First-principles data

Task: estimate the r²SCAN result for Sc3Pd12Ga [P4/mmm].
Answer: absorptive part of the interband relative permittivity at 3 eV 14 and absorptive part of the interband relative permittivity at 5 eV 7.3

Q: What does r²SCAN give for YbPd2Al3 [P6/mmm]?
A: The C11 is 179 GPa, the C12 is 71.3 GPa, the C13 is 77.4 GPa, the C33 is 207 GPa and the C44 is 59.8 GPa.

Q: What does r²SCAN+rVV10 give for Cs2PaI2Br4 [C2/m]?
A: The mean Bader effective charge QB of Cs is 0.86 e, the mean Bader effective charge QB of Pa is 2.24 e, the mean Bader effective charge QB of I is -0.63 e and the mean Bader effective charge QB of Br is -0.67 e.

Task: estimate the r²SCAN+rVV10 result for AcSI [R-3m].
Answer: main component Vzz of the EFG tensor at I -2.20 ×10²¹ V/m², iodine electric field gradient (EFG) asymmetry parameter 0.00, I quadrupolar coupling constant CQ (absolute value) 36.6 MHz and highest pure quadrupole resonance frequency of iodine 11.0 MHz

Q: What does r²SCAN give for VAg2Au8 [P-1]?
A: The net spin moment is 0.0 μB per atom.

Task: estimate the HSE result for RuBrCl5 [C2/c].
Answer: theoretical band gap 1.9 eV

Task: estimate the r²SCAN result for Y2Cu3Ga5 [Ibam].
Answer: real dielectric function ε1(633 nm) 0.51 and imaginary permittivity ε″ at 633 nm 15

Q: What does r²SCAN give for Hg2VO3(AsO4) [Cm]?
A: The As quadrupolar coupling constant CQ (absolute value) is 73.2 MHz and the highest pure quadrupole resonance frequency of arsenic is 36.7 MHz.